First-principles data

When aluminum-doped GeO₂ with a dopant concentration of 10^15.5 cm⁻³, annealed at 1000 °C after growth at 1000 °C, an anion share of 1 and a hydrogen partial pressure of 10^0 bar is calculated with VASP (PBEsol with hybrid band edges) (remark: hydrogen from H2 or its compound with the anion, whichever gives it the lower chemical potential), the E_A − E_V is 0.313 eV.
We ran HSE06 with charged-cell correction on WS2 with 30% MoS2, doped with 10^19.5 cm⁻³ Nb, grown at 900 °C with anion share 1 and 10^−4 bar of hydrogen, annealed at 550 °C (remark: hydrogen from H2 or its compound with the anion, whichever gives it the lower chemical potential) and found that its E_A − E_V is 0.174 eV.
When SnO, doped with 10^17 cm⁻³ Na, grown at 300 °C with anion share 0 is calculated with VASP (PBEsol with hybrid band edges), the E_A − E_V is 0.0606 eV.
When a crystal of Cu₂O grown at anion share 1 and a temperature of 700 °C, with lithium doping of 10^18 per cm³ is calculated with VASP (PBEsol with hybrid band edges), the E_A − E_V is 0.145 eV and the chemical potential excess over saturation is -0.488 eV.
We ran our DFT code (r2SCAN) on zinc-doped CuInSe₂ with a dopant concentration of 10^18.5 cm⁻³, annealed at 400 °C after growth at 750 °C, an anion share of 1, a copper share of 1 and a hydrogen partial pressure of 10^−2 bar and found that its E_A − E_V is 0.0386 eV.
When a crystal of WSe₂ grown at anion share 0.7 and a temperature of 740 °C, with niobium doping of 10^19 per cm³ is calculated with HSE06 with charged-cell correction, the E_A − E_V is 0.139 eV.
We ran HSE06 with charged-cell correction on the 4H polytype of SiC containing 10^17.8 Al dopant atoms/cm³ after 1500 °C growth in a 10^−1 bar hydrogen ambient with anion share 1 followed by annealing at 1200 °C (remark: hydrogen from H2 or its compound with the anion, whichever gives it the lower chemical potential) and found that its E_A − E_V is 0.213 eV.
When CuGaSe₂:K (N_K = 10^16.5 cm⁻³, T_growth = 350 °C, anion share = 1, Cu share = 1) is calculated with VASP (PBEsol), the E_A − E_V is 0.0408 eV, the log10 of the compensating charge density in cm⁻³ is 16.83 and the chemical potential excess over saturation is 1.14 eV.
We ran HSE06 with PBEsol spin-orbit shift on a crystal of MoTe₂ grown at anion share 0.5 and a temperature of 800 °C, with niobium doping of 10^20.32 per cm³ and found that its E_A − E_V is 0.108 eV.
We ran HSE (25% exact exchange, 33% in cubic BN) on c-BN with 10^19.1 cm⁻³ of Be incorporated during growth (1700 °C, anion share 1, 10^−1 bar hydrogen) and a subsequent anneal at 700 °C (remark: hydrogen from H2 or its compound with the anion, whichever gives it the lower chemical potential) and found that its E_A − E_V is 0.251 eV.
We ran HSE (25% exact exchange in Si, 33% in Ge) on silicon (dopant: boron, concentration: 10^20 atoms/cm³, growth temperature: 1200 °C) and found that its E_A − E_V is 0.0283 eV.
We ran our DFT code (r2SCAN) on magnesium-doped Ga₂O₃ with a dopant concentration of 10^15.5 cm⁻³, annealed at 750 °C after growth at 750 °C, an anion share of 1 and a hydrogen partial pressure of 10^0 bar (remark: hydrogen from H2 or its compound with the anion, whichever gives it the lower chemical potential) and found that its E_A − E_V is 0.385 eV.
We ran HSE (33% exact exchange) with charged-cell correction on a crystal of GaP grown at anion share 0.6 and a temperature of 1000 °C, with beryllium doping of 10^18.5 per cm³ and found that its E_A − E_V is 0.0392 eV.
When GaN with 48% AlN, doped with 10^15.2 cm⁻³ Mg, grown at 1180 °C with anion share 1 and 10^0 bar of hydrogen, annealed at 900 °C is calculated with VASP (PBEsol with hybrid band edges) (remark: hydrogen from H2 or its compound with the anion, whichever gives it the lower chemical potential), the E_A − E_V is 0.860 eV.
When CuGaS2, doped with 10^16.5 cm⁻³ Be, grown at 925 °C with anion share 1 and copper share 1 is calculated with our DFT code (r2SCAN), the E_A − E_V is 0.0851 eV and the chemical potential excess over saturation is -1.15 eV.
We ran VASP (PBEsol with hybrid band edges) on AlN, doped with 10^16 cm⁻³ Mg, grown at 1400 °C with anion share 0.74 and found that its E_A − E_V is 1.22 eV.
We ran VASP (PBEsol with hybrid band edges) on GaN, doped with 10^15 cm⁻³ Mg, grown at 900 °C with anion share 1 and 10^0 bar of hydrogen, annealed at 850 °C (remark: hydrogen from H2 or its compound with the anion, whichever gives it the lower chemical potential) and found that its E_A − E_V is 0.529 eV.
When Ge, doped with 10^20.37 cm⁻³ Ga, grown at 900 °C is calculated with our DFT code (r2SCAN), the E_A − E_V is 0.00847 eV.
We ran HSE (33% exact exchange) on SnSe, doped with 10^20.1 cm⁻³ Na, grown at 500 °C with anion share 1 and found that its E_A − E_V is 0.00300 eV.
When ZnTe, doped with 10^19.2 cm⁻³ P, grown at 1000 °C with anion share 0.3 is calculated with HSE (33% exchange) with PBEsol spin-orbit shift, the E_A − E_V is 0.0447 eV.
When sodium-doped CuGaO₂ with a dopant concentration of 10^18 cm⁻³, annealed at 400 °C after growth at 1100 °C, an anion share of 1, a copper share of 0.5 and a hydrogen partial pressure of 10^−2 bar is calculated with VASP (PBEsol with hybrid band edges) (remark: hydrogen from H2 or its compound with the anion, whichever gives it the lower chemical potential), the E_A − E_V is 0.452 eV.
When GaSb, doped with 10^19.95 cm⁻³ Zn, grown at 700 °C with anion share 0.9 is calculated with HSE (33% exact exchange) with PBEsol spin-orbit shift, the E_A − E_V is 0.0106 eV.
When Ga-doped SiGe (8% Ge, [Ga] = 10^19.5 cm⁻³) grown at 900 °C is calculated with HSE (25% exact exchange in Si, 33% in Ge), the E_A − E_V is 0.0480 eV.
When 800 °C-annealed GaN with an AlN content of 15% and strontium doping of 10^15.3 cm⁻³ (growth conditions: 1250 °C, anion share 0.9, 10^0 bar hydrogen) is calculated with VASP (PBEsol) (remark: hydrogen from H2 or its compound with the anion, whichever gives it the lower chemical potential), the E_A − E_V is 0.565 eV.